{"compound": "Sn4InPd", "space_group": "P4/mmm, No. 123", "method": "WC", "near-Fermi-level density of states (DOS, window half-width ≈ 0.2 eV) [states/eV per atom]": 0.434}
{"compound": "Au5Nb", "space_group": "Cmmm, No. 65", "system": "ε_biax = +2% in the (001) plane, all other strains zero", "method": "DFT (PBEsol)", "near-Fermi-level density of states (DOS, window half-width ≈ 0.2 eV) [states/eV per atom]": 0.871, "ΔE vs. the undeformed cell [meV atom⁻¹]": 14.51, "mean in-plane stress σ_∥ (positive = tensile) [GPa]": 6.445}
{"compound": "Sn2W5V", "space_group": "P-4m2, No. 115", "method": "TM", "near-Fermi-level density of states (DOS, window half-width ≈ 0.2 eV) [states/eV per atom]": 0.551}
{"compound": "D022 ZrAl3", "space_group": "I4/mmm", "method": "DFT-LDA", "near-Fermi-level density of states (DOS, window half-width ≈ 0.2 eV) [states/eV per atom]": 0.341, "average v_F [10⁵ m/s]": 5.906}
{"compound": "Ge7C", "space_group": "Pmm2, No. 25", "system": "+1% isotropic strain within the (010) plane", "method": "HSE06 hybrid DFT", "near-Fermi-level density of states (DOS, window half-width ≈ 0.2 eV) [states/eV per atom]": 0.017}
{"compound": "WTiAs", "space_group": "P-62m, No. 189", "method": "LAK", "near-Fermi-level density of states (DOS, window half-width ≈ 0.2 eV) [states/eV per atom]": 0.349}
{"compound": "In3B2NAs4", "space_group": "Imm2, No. 44", "method": "TM", "near-Fermi-level density of states (DOS, window half-width ≈ 0.2 eV) [states/eV per atom]": 0.172}
{"compound": "AlNi4Y2Si3", "space_group": "P-4m2, No. 115", "method": "BEEF-vdW", "near-Fermi-level density of states (DOS, window half-width ≈ 0.2 eV) [states/eV per atom]": 0.554}
{"compound": "ErZrCo2", "space_group": "Fm-3m", "system": "-1.5% biaxial strain in the (110) plane", "method": "HSE06 hybrid DFT", "near-Fermi-level density of states (DOS, window half-width ≈ 0.2 eV) [states/eV per atom]": 0.414, "spin polarization near E_F [%]": 27.53, "highest spin magnetic moment among all atomic sites [μB]": 2.739, "ΔE vs. the undeformed cell [meV atom⁻¹]": 5.657, "mean in-plane stress σ_∥ (positive = tensile) [GPa]": -3.306}
{"compound": "BiSnIn", "space_group": "Cm, No. 8", "method": "HSE06 hybrid DFT", "near-Fermi-level density of states (DOS, window half-width ≈ 0.2 eV) [states/eV per atom]": 0.422, "average v_F [10⁵ m/s]": 9.421}
{"compound": "GaInCu2Pt4", "space_group": "I4/mmm, No. 139", "method": "LAK", "near-Fermi-level density of states (DOS, window half-width ≈ 0.2 eV) [states/eV per atom]": 0.242}
{"compound": "Mo3Ti", "space_group": "Fm-3m, No. 225", "system": "at 5 GPa", "method": "DFT-LDA", "near-Fermi-level density of states (DOS, window half-width ≈ 0.2 eV) [states/eV per atom]": 0.728, "average v_F [10⁵ m/s]": 6.155}
{"compound": "W2Hf3C5", "space_group": "R-3m", "method": "r2SCAN meta-GGA", "near-Fermi-level density of states (DOS, window half-width ≈ 0.2 eV) [states/eV per atom]": 0.317}
{"compound": "HfNi4S4", "space_group": "I-42m", "method": "DFT (PBEsol)", "near-Fermi-level density of states (DOS, window half-width ≈ 0.2 eV) [states/eV per atom]": 0.813, "G_H [GPa]": 30.13, "Young's modulus (Voigt–Reuss–Hill average) [GPa]": 83.31, "elastic stiffness c11 [GPa]": 159.2, "elastic stiffness c12 [GPa]": 88.47, "elastic stiffness c13 [GPa]": 103.6}
{"compound": "Ga3InN3Sb", "space_group": "Cm, No. 8", "system": "in the InAl3N3Sb lattice", "method": "r2SCAN+D4+SOC", "near-Fermi-level density of states (DOS, window half-width ≈ 0.2 eV) [states/eV per atom]": 0.346}
{"compound": "CuTi2Hf", "space_group": "P4/mmm, No. 123", "method": "DFT (PBEsol)", "near-Fermi-level density of states (DOS, window half-width ≈ 0.2 eV) [states/eV per atom]": 0.967, "average v_F [10⁵ m/s]": 2.173, "G_H [GPa]": 53.35, "Young's modulus (Voigt–Reuss–Hill average) [GPa]": 140.1, "elastic stiffness c11 [GPa]": 201.8, "elastic stiffness c12 [GPa]": 67.81}
{"compound": "Co2Mo2Si3Ge", "space_group": "P4mm", "method": "HSE06 hybrid DFT", "near-Fermi-level density of states (DOS, window half-width ≈ 0.2 eV) [states/eV per atom]": 0.499}
{"compound": "Sn3Pd7", "space_group": "C2/m, No. 12", "system": "ε_biax = +3% in the (001) plane, all other strains zero", "method": "optB86b-vdW", "near-Fermi-level density of states (DOS, window half-width ≈ 0.2 eV) [states/eV per atom]": 0.439}
{"compound": "ordered Nb0.375Ta0.625", "space_group": "P4/mmm, No. 123", "system": "in the V3Ta5 lattice", "method": "WC", "near-Fermi-level density of states (DOS, window half-width ≈ 0.2 eV) [states/eV per atom]": 1.275}
{"compound": "BeHgP", "space_group": "P63/mmc, No. 194", "method": "DFT-LDA", "near-Fermi-level density of states (DOS, window half-width ≈ 0.2 eV) [states/eV per atom]": 0.276}
{"compound": "SnMn2", "space_group": "P-62m, No. 189", "system": "ferromagnetic (0001) sheets with alternating magnetization", "method": "vdW-DF-cx", "near-Fermi-level density of states (DOS, window half-width ≈ 0.2 eV) [states/eV per atom]": 0.930, "spin polarization near E_F [%]": 26.53, "highest spin magnetic moment among all atomic sites [μB]": 3.082}
{"compound": "In3GaAs4", "space_group": "I4/mmm", "system": "at 2 GPa", "method": "HSE06 hybrid DFT", "near-Fermi-level density of states (DOS, window half-width ≈ 0.2 eV) [states/eV per atom]": 0.496}
{"compound": "Cr5Ge", "space_group": "Cmmm", "system": "on the lattice of Cr5Si", "method": "r2SCAN meta-GGA", "near-Fermi-level density of states (DOS, window half-width ≈ 0.2 eV) [states/eV per atom]": 0.417}
{"compound": "TiCo4Pt3", "space_group": "I4/mmm", "system": "at 9 GPa", "method": "DFT-LDA", "near-Fermi-level density of states (DOS, window half-width ≈ 0.2 eV) [states/eV per atom]": 1.031, "spin polarization near E_F [%]": -55.11, "highest spin magnetic moment among all atomic sites [μB]": 1.210}
{"compound": "Ca2WInO6", "space_group": "Fm-3m", "method": "SCAN", "remark": "doubtful: the average over energy may be far from the value at the Fermi level itself, and can even change the other way", "near-Fermi-level density of states (DOS, window half-width ≈ 0.2 eV) [states/eV per atom]": 0.730}
{"compound": "Cu2Pt3", "space_group": "R-3m, No. 166", "system": "at 20 GPa", "method": "DFT-LDA", "near-Fermi-level density of states (DOS, window half-width ≈ 0.2 eV) [states/eV per atom]": 0.768}
{"compound": "Cr4Cu2CN", "space_group": "Pmm2", "system": "+0.75% uniaxial strain along [001]", "method": "r2SCAN meta-GGA", "remark": "doubtful", "near-Fermi-level density of states (DOS, window half-width ≈ 0.2 eV) [states/eV per atom]": 0.703, "spin polarization near E_F [%]": -14.34, "highest spin magnetic moment among all atomic sites [μB]": 2.450}
{"compound": "SnNiCo2", "space_group": "P4/mmm, No. 123", "method": "r2SCAN meta-GGA", "remark": "doubtful: it relaxed to a cell whose proportions differ from the given one's by over 8%", "near-Fermi-level density of states (DOS, window half-width ≈ 0.2 eV) [states/eV per atom]": 0.827, "average v_F [10⁵ m/s]": 3.119, "spin polarization near E_F [%]": -44.05, "elastic stiffness c11 [GPa]": 188.8, "elastic stiffness c12 [GPa]": 208.7, "elastic stiffness c13 [GPa]": 110.1}
{"compound": "CrIr", "space_group": "P4/mmm", "system": "on the lattice of VIr", "method": "WC+SOC", "near-Fermi-level density of states (DOS, window half-width ≈ 0.2 eV) [states/eV per atom]": 1.098, "average v_F [10⁵ m/s]": 3.600, "highest spin magnetic moment among all atomic sites [μB]": 0.001}
{"compound": "IrSn2", "space_group": "Fm-3m", "method": "LDA (VWN)", "near-Fermi-level density of states (DOS, window half-width ≈ 0.2 eV) [states/eV per atom]": 0.465, "average v_F [10⁵ m/s]": 7.220}
{"compound": "Co4IrZr", "space_group": "F-43m, No. 216", "system": "under uniaxial strain of +1.5% in the [001] direction, other dimensions fixed", "method": "HSE06 hybrid DFT", "near-Fermi-level density of states (DOS, window half-width ≈ 0.2 eV) [states/eV per atom]": 0.425, "spin polarization near E_F [%]": -8.29, "highest spin magnetic moment among all atomic sites [μB]": 2.171}
{"compound": "barium rhodate", "space_group": "P63/mmc, No. 194", "method": "WC", "near-Fermi-level density of states (DOS, window half-width ≈ 0.2 eV) [states/eV per atom]": 0.560}